DFT results

- MoSiC2 (space group R3m, no. 160): MACE-MPA-0 (machine-learned potential) atomic volume 11.7 Å3/atom
- KNaTaNbO6 (space group Pmmm), Ti substituting for Nb, 1 in 4: PBE theoretical largest energy gap near the Fermi level 1.821 eV, theoretical energy of the lowest unoccupied state relative to the highest occupied state 0.000 eV
- 4H-Ge, (10-10) surface, slab thickness 10.4 Å, H-passivated: r2SCAN+D3(BJ) electron affinity χ 3.49 eV
- hafnium zirconium oxide HfZr3O8 (space group Amm2, no. 38), Nb substitutional on Zr (site 2 of 2), substitution level 1/6: r²SCAN theoretical largest energy gap near the Fermi level 3.316 eV, theoretical energy of the lowest unoccupied state relative to the highest occupied state 0.355 eV